{"compound": "CsRbH2Te2", "space_group": "Pm, monoclinic", "system": "in the CsRbH2Se2 lattice", "method": "DFT-r2SCAN", "remark": "without LO-TO splitting", "maximum zone-center phonon frequency (no LO-TO splitting) [1/cm]": 2068}
{"compound": "Ru2W2CN", "space_group": "I-4m2", "method": "DFT-PBEsol", "remark": "without LO-TO splitting", "maximum zone-center phonon frequency (no LO-TO splitting) [1/cm]": 746}
{"compound": "In3GaP2Sb2", "space_group": "Cm, monoclinic", "system": "at a pressure of 3 GPa", "method": "SG4", "remark": "without LO-TO splitting", "maximum zone-center phonon frequency (no LO-TO splitting) [1/cm]": 338}
{"compound": "NbAu2", "space_group": "P6/mmm, hexagonal", "system": "at a pressure of 12 GPa", "method": "DFT-PBEsol", "remark": "without LO-TO splitting", "maximum zone-center phonon frequency (no LO-TO splitting) [1/cm]": 197}
{"compound": "Ca2VN3", "space_group": "C2/c, monoclinic", "method": "HSEsol", "remark": "without LO-TO splitting", "maximum zone-center phonon frequency (no LO-TO splitting) [1/cm]": 820}
{"compound": "Ca2Al3", "space_group": "Immm, orthorhombic", "method": "MACE-MPA-0 (machine-learned potential)", "remark": "without LO-TO splitting", "maximum zone-center phonon frequency (no LO-TO splitting) [1/cm]": 291}
{"compound": "NbNi2In", "space_group": "Fm-3m, cubic", "method": "SOGGA", "remark": "without LO-TO splitting", "maximum zone-center phonon frequency (no LO-TO splitting) [1/cm]": 201}
{"compound": "beta-BaHfP2O8", "method": "MACE-MPA-0 (machine-learned potential)", "remark": "without LO-TO splitting", "maximum zone-center phonon frequency (no LO-TO splitting) [1/cm]": 1145}